Computed values

Compound & Space group & Case & lab value & Theory & Remark & Result \\
\hline
Mg$_3$Zn$_5$Te$_8$ & Pm & - & - & DFT-PBE & - & calculated minimum direct energy gap 1.475 eV \\
HfTiO$_4$ & Pc & uniaxial strain ∥ [010]: +2.4% & - & MACE-MPA-0 (machine-learned potential) & - & energy relative to the unstrained structure 3.883 meV/atom; σ$_{uniaxial}$ (tensile > 0) 4.558 GPa \\
WVO4 & Cmmm & +2.4% uniaxial strain along [100] & - & DFT (r2SCAN) & - & magnetic moment per atom 0.4 μB/atom \\
zinc-blende SnC & F-43m & +1.6% uniaxial strain along [110] & - & GW (G₀W₀@PBE) & - & calculated band gap E$_g$ 1.2 eV \\
BaReBi$_2$ & I$\bar{4}$m2 & - & - & DFT (LDA) & doubtful: it includes the strain energy of another functional's geometry & formation energy 0.1 eV atom⁻¹ \\
MgZnO$_2$ & C2/m & - & - & SevenNet-l3i5 (machine-learned potential) & - & energy relative to the Cmmm ordering -1.974 meV/atom \\
CuZr$_2$ & C2/m & - & - & r²SCAN+rVV10 & - & near-Fermi-level density of states (DOS, window half-width ≈ 0.2 eV) 0.920 states/eV per atom \\
TaO$_2$H & P4/mmm & - & - & DFT-PBEsol & - & cell volume per atom 14 Å³/atom \\
SiO$_2$ & Cc & uniaxial strain ∥ [010]: -1.2% & unstrained SiO2 (quartz, P3121): band gap 9.0 eV (approximate) & rev-vdW-DF2 & - & calculated band gap E$_g$ 5.5 eV \\
SnGeO4 & C2/m & - & - & rigid-ion Morse (force field) & - & cell volume per atom 22 Å³/atom \\
ZrRuN$_2$ & P$\bar{3}$m1 & - & - & MACE-MPA-0 (machine-learned potential) & doubtful: it relaxed to a cell whose proportions differ from the given one's by over 8% & cell volume per atom 11 Å³/atom \\
NaBiTi2O6 & P4/mmm & - & - & WC & doubtful & hole eff. mass (directional harmonic avg.) 1.555 mₑ \\